Calculated properties

* Si₄CSn₂Ge (Cm): HISS DOS near E_F (about ±0.4 eV) 0.093 states/eV per atom
* Au3Sb2, (0001) film, about 8 Å thick, with Pt for the outermost Au: HSE06 DOS near E_F (about ±0.2 eV) 0.499 states/eV per atom
* Fe₃Co₂PtNi₆ (P3m1): r2SCAN E_f 0.02 eV per atom
* TiNi₂Si₆ (P-3m1), neutral Si vacancy defect (Vac_Si) (next to 1 Ni, 3 Si and 3 Ti), 36-atom host supercell, chemical potentials taken from the elemental phases: r2SCAN defect formation energy 1.07 eV
* SrMg4 (I4/m), (110) surface, 5.1 Å film: r2SCAN+SOC work function φ 3.69 eV
* Ta₂Re₂W₃ (Cm): PBEsol atomic volume 15.8 A^3/atom
* Hf2ZrTl6Ga3 (Fmmm): r2SCAN calculated band gap 0.00 eV
* W₂IrRh (I4/mmm), (100) slab, 7.7 Å slab: PET-OMat-S (machine-learned potential) E_surf 3.13 J/m²
* Te₂As₂S (R-3m), atomically thin sheet, layer number N = 1: r2SCAN+D3(BJ) CBM effective mass 0.10 m_e
* HgZn₂S₂Se (R3m), (11-20) slab, 5.9 Å slab: r2SCAN ionization energy 6.09 eV
* LaNiO₃ (R-3c), Hf on the La site (Hf_La), 1 out of 8: PBEsol (remark: doubtful) substitution energy 0.60 eV
* Ba₂RuO₂Se₂ (C2/m), (010) slab, 8.0 Å slab: HSE12s magnetic moment 0.29 μ_B/atom